Calculated properties

According to SevenNet-l3i5 (machine-learned potential), the (11-20) surface of PtCu2 [P-3m1] (4.0 Å film) has a surface energy σ of 2.0 J/m^2. At the DFT (PBEsol) level, the neutral Al vacancy (site 4 of 4) in CuAl7 [C2/m, no. 12] (24-atom simulation cell, Al-rich chemical potentials) shows a formation energy E_f of 0.8 eV. At the DFT (PBEsol) level, a ThAgPO(100) slab [P4/nmm, no. 129] (5.9 Å slab) shows a surface energy σ of 1.6 J/m^2. At the DFT (PBE) level, a neutral C self-interstitial in HfTaNbC3 [P3m1, no. 156] (24-atom supercell, elemental reference states) shows a formation energy E_f of 4.7 eV. At the DFT (PBE) level, CoVP2 [P63/mmc, no. 194] shows a lowest zone-center optical phonon frequency (negative if imaginary) of 130.2 cm^-1. At the DFT (PBEsol) level, CuSrH3 [Pm-3m, no. 221] (remark: doubtful) shows a density of electronic states g(E) within roughly 0.4 eV on either side of the Fermi level of 0.048 states/eV per atom. At the DFT (PBEsol) level, neutral Zr on the vanadium site in C15 ZrV2 [Fd-3m, no. 227] (24-atom simulation cell, V-rich chemical potentials) shows a formation energy E_f of 0.4 eV. According to Stillinger-Weber (force field), Zn3Hg3S4Se2 [P1, no. 1] has a bulk modulus B0 of 75 GPa. According to HSE06@PBE, a Ge3Si(10-10) slab [P63mc, no. 186] (H-passivated thin film, t = 7.0 Å) has a computed band gap of 1.7 eV. At the DFT (PBE) level, a Pb3Sn2S4Se(11-20) slab [R3m, no. 160] (4.2 Å slab) shows a surface energy σ of 0.1 J/m^2. At the DFT (PBEsol) level, a Ga2AlP3(11-20) slab [P3m1, no. 156] (5.8 Å slab) shows a mean NN distance of 2.336 Å, a z_max − z_min of the slab's atomic positions of 4.266 Å and a minimum distance between any two atoms of 2.316 Å. According to AM05, a Pb5S4Te(110) slab [I4/m, no. 87] (20.1 Å slab) (remark: doubtful) has an E_vac − EF of 4.2 eV.